crystal	space group	system	method	remark	result	lab value
Ag2WS4	I-42m	-	BEEF-vdW	doubtful: it relaxed to a cell whose proportions differ from the given one's by over 8%	lowest optical phonon at the zone centre (negative if imaginary) 39.83 cm⁻¹	-
HgInNO	No. 26	-	DFT (PBEsol)	-	volume 16.5 Å³ per atom	-
GeSc2Te4	R-3m	+0.5% biaxial strain in the (0001) plane	DFT-LDA	-	volume 27.7 Å³ per atom	-
Au₂NiIn	No. 139	at the lattice parameters of Au₂AgIn	rMS-RPBEl	-	net magnetic moment 0.00 μB per atom	-
RbKAuAs	No. 38	-	DFT (PBEsol)	-	volume 30.4 Å³ per atom	-
Ti₃Nb₃Pt₂	No. 25	-	HSE06 hybrid DFT	-	density of states within about 0.2 eV of the Fermi level 0.412 states/eV per atom	-
Y₃ZnCu₂	No. 123	-	DFT (PBEsol)	-	lowest optical phonon at the zone centre (negative if imaginary) 73.29 cm⁻¹; resistivity from phonons at 300 K (in the basal plane) 30.93 μΩ cm; resistivity from phonons at 300 K (along c) 38.41 μΩ cm; electron-phonon coupling constant λ 0.423; electrons' mean free path at 300 K 4.421 nm	-
TaAu3	I4/mmm	-	HSE06 hybrid DFT	-	density of states within about 0.2 eV of the Fermi level 0.301 states/eV per atom; mean Fermi velocity 6.472 10⁵ m/s	-
Sr₃GeO₅	No. 215	at 5 GPa	HSE06 hybrid DFT	-	calculated smallest direct gap 3.985 eV	-
SrAuIn₂Ge	No. 107	-	r2SCAN meta-GGA	-	volume 24.6 Å³ per atom	-
Ba2NiZn	R3m	-	r2SCAN+rVV10	-	formation energy -0.08 eV per atom	-
NiPt	R-3m	+2.25% biaxial strain in the (10-10) plane	r2SCAN meta-GGA	-	net magnetic moment 0.58 μB per atom	unstrained NiPt (disordered, Fm-3m): saturation moment per atom 0.25 μB (disordered, vibrating sample magnetometer)
ZrTeSe4	C2/m	-	PET-OMat-S+D3(BJ) (machine-learned potential)	-	volume 25.9 Å³ per atom	-
LaAgSb	No. 187	-	DFT (PBEsol)	-	Drude plasma energy (along c) 3.268 eV; resistivity times mean free path, ρλ (mean over directions) 17.46 10⁻¹⁶ Ω m²; resistivity times mean free path, ρλ (in the basal plane) 19.85 10⁻¹⁶ Ω m²; resistivity times mean free path, ρλ (along c) 14.07 10⁻¹⁶ Ω m²; Poisson's ratio (Hill average) 0.261; longitudinal speed of sound in a polycrystal 4.077 km/s	-
B6P2AsSb3	P3m1	-2.4% biaxial strain in the (10-10) plane	PET-MAD-S 1.6 (machine-learned potential)	-	lowest optical phonon at the zone centre (negative if imaginary) 64.85 cm⁻¹	-
YGaAl₃N₅	No. 44	(100) in-plane biaxial strain of +1.5%	r2SCAN meta-GGA	-	lowest optical phonon at the zone centre (negative if imaginary) 85.75 cm⁻¹; mean electronic relative permittivity 5.208; long-wavelength refractive index (mean over directions) 2.282	-
GaAl₂BP₄	No. 25	at 1.5 GPa	r2SCAN meta-GGA	-	volume 17.8 Å³ per atom	-
Sn2SiGe3	Cm	-	HSE12s	-	calculated smallest direct gap 0.434 eV	-
PtO2F2	P-1	-	r2SCAN+rVV10	-	density 7.052 g/cm³; mean distance to the nearest neighbour 1.726 Å; lattice constant a 4.680 Å; lattice constant b 5.503 Å; lattice constant c 5.632 Å; mean distance from the Pt site to its 6 nearest neighbours 2.032 Å	-
HfZrNiS₄	No. 8	-	N12	-	formation energy -1.32 eV per atom	-
Ga₂Al₂As₃Sb	No. 5	-	r2SCAN meta-GGA	-	lowest optical phonon at the zone centre (negative if imaginary) 82.05 cm⁻¹	-
LuGa₃SiGe₃O₁₄	No. 12	-	DFT (PBEsol)	-	volume 9.8 Å³ per atom	-
TiMnRhSn	F-43m	-	DFT (PBEsol)	doubtful: the gap is so narrow that the bands may be crossed or inverted	calculated smallest direct gap 0.036 eV	-
AgAu₂Cu₂	No. 12	-	PET-OMAD-S (machine-learned potential)	-	bulk modulus 147 GPa	-
Cs₄Mg₂Pb₂As₃P	No. 42	-	PET-MAD-S 1.6 (machine-learned potential)	without LO-TO splitting	highest zone-center phonon frequency 231 cm⁻¹	-
MgHgZn₂S₄	No. 160	(0001) in-plane biaxial strain of -1.2%	r2SCAN meta-GGA	without LO-TO splitting	highest zone-center phonon frequency 390 cm⁻¹	-
SbBN2	P-4m2	on the lattice of AlBN2	DFT-LDA	-	density of states within about 0.2 eV of the Fermi level 0.390 states/eV per atom; mean Fermi velocity 3.831 10⁵ m/s	-
Ba3SrGe2Te8	Pm	-	SG4	-	volume 35.6 Å³ per atom	-
ScAgGa	No. 38	-	optPBE-vdW	-	density of states within about 0.4 eV of the Fermi level 0.683 states/eV per atom	-
Y2Rh2In	Immm	-	DFT (PBEsol)	-	resistivity at 300 K 34.1 μΩ cm	-
AgNCO	No. 11	-	HSEsol	-	calculated band gap 4.39 eV	-
Ta5VN6	P-6	-	DFT (PBEsol)	-	bulk modulus 318 GPa	-